Simulation summary

## Zn₂FeAl₃O₈ (R-3m)
r2SCAN+U results
energy offset ΔE to the next same-spin valence band: 0.00 eV

## Sc₄In₃ (R-3)
DFT (r2SCAN) results
bulk modulus K: 71 GPa

## Eu₂Be₂GeO₇ (P-42₁m)
DFT (r2SCAN) results
average electron effective mass: 40.00 m_e

## Zr6ON (P-31c)
DFT (r2SCAN) results
average partial charge on zirconium by Bader partitioning: 0.58 e
average partial charge on oxygen by Bader partitioning: -1.51 e
average partial charge on nitrogen by Bader partitioning: -1.96 e

## NiPd3Sb2 (Ibam)
DFT (r2SCAN) results
electronic density of states at the Fermi level N(E_F): 0.66 per eV per atom

## BaAgPdF6 (P1)
DFT (r2SCAN) results
Ag 4d orbital occupancy per atom: 9.9
occupied Ag 4d band centre relative to the VBM: -1.02 eV
Ba 5p orbital occupancy per atom: 5.9
occupied Ba 5p band centre relative to the VBM: -10.45 eV
Pd 4d orbital occupancy per atom: 8.0
occupied Pd 4d band centre relative to the VBM: -3.05 eV

## Nb₄ZnC₂ (Cmcm)
DFT (r2SCAN) results
formation energy from the elements: -0.51 eV atom⁻¹

## K₃Sc₂USe₆ (C2/m)
r2SCAN+rVV10 results
average atomic basin volume of potassium from Bader analysis: 21.1 Å3
average atomic basin volume of scandium from Bader analysis: 11.2 Å3
average atomic basin volume of uranium from Bader analysis: 22.1 Å3
average atomic basin volume of selenium from Bader analysis: 36.6 Å3

## InSnBi (I4mm)
r2SCAN+rVV10 results
V/N: 27.9 Å³/atom

## C14H16N14Zn (C2/m)
r2SCAN+rVV10 results
formation energy from the elements: 0.04 eV atom⁻¹

## V3Mo2Cr2 (C2/m)
DFT (r2SCAN) results
first-neighbor distance r(Cr–Cr): 2.52 Å
first-neighbor distance r(V–V): 2.55 Å
first-neighbor distance r(Mo–Mo): 2.62 Å

## SrRuZn₃ (C2/m)
DFT (r2SCAN) results
theoretical band gap: 0.00 eV